Computed values

r2SCAN meta-GGA gives tetragonal Ni<sub>3</sub>Si (No. 139) an absorption of a small sphere in water (400 to 700 nm) of 18 μm²/μm³ and an absorption of a small sphere in water (700 to 1350 nm) of 3.6 μm²/μm³.
r2SCAN meta-GGA gives HfTi2C (Cmmm) an absorption of a small sphere in water (400 to 700 nm) of 19 μm²/μm³ and an absorption of a small sphere in water (700 to 1350 nm) of 5.3 μm²/μm³.
r2SCAN+rVV10 predicts that Ba2IrZnN (P4/mmm) has an absorption of a small sphere in water (400 to 700 nm) of 25 μm²/μm³ and an absorption of a small sphere in water (700 to 1350 nm) of 11 μm²/μm³.
r2SCAN meta-GGA gives monoclinic MgGaAlGe (No. 6) an absorption of a small sphere in water (400 to 700 nm) of 5.6 μm²/μm³ and an absorption of a small sphere in water (700 to 1350 nm) of 2.1 μm²/μm³.
r2SCAN meta-GGA predicts that Sc11Pt4Al9 (Cmmm) has an absorption of a small sphere in water (400 to 700 nm) of 15 μm²/μm³ and an absorption of a small sphere in water (700 to 1350 nm) of 5.3 μm²/μm³.
r2SCAN meta-GGA gives monoclinic Pd<sub>5</sub>Sb (No. 12) an absorption of a small sphere in water (400 to 700 nm) of 19 μm²/μm³ and an absorption of a small sphere in water (700 to 1350 nm) of 4.0 μm²/μm³.
r2SCAN meta-GGA gives ScCoPtIn (F-43m) an absorption of a small sphere in water (400 to 700 nm) of 16 μm²/μm³ and an absorption of a small sphere in water (700 to 1350 nm) of 5.1 μm²/μm³.
r2SCAN meta-GGA gives tetragonal Sr<sub>2</sub>MgRh<sub>4</sub>Sb<sub>3</sub> (No. 115) an absorption of a small sphere in water (400 to 700 nm) of 25 μm²/μm³ and an absorption of a small sphere in water (700 to 1350 nm) of 6.6 μm²/μm³.
r2SCAN meta-GGA predicts that BaZn2In2 (I4/mmm) has an absorption of a small sphere in water (400 to 700 nm) of 15 μm²/μm³ and an absorption of a small sphere in water (700 to 1350 nm) of 6.4 μm²/μm³.
r2SCAN meta-GGA predicts that tetragonal Ni<sub>2</sub>InAl (No. 123) has an absorption of a small sphere in water (400 to 700 nm) of 18 μm²/μm³ and an absorption of a small sphere in water (700 to 1350 nm) of 10 μm²/μm³.
r2SCAN meta-GGA predicts that hexagonal Y<sub>3</sub>PdZn<sub>3</sub>Ge<sub>2</sub> (No. 189) has an absorption of a small sphere in water (400 to 700 nm) of 12 μm²/μm³ and an absorption of a small sphere in water (700 to 1350 nm) of 5.3 μm²/μm³.
r2SCAN meta-GGA gives hexagonal ZrBe<sub>5</sub> (No. 191) an absorption of a small sphere in water (400 to 700 nm) of 13 μm²/μm³ and an absorption of a small sphere in water (700 to 1350 nm) of 6.0 μm²/μm³.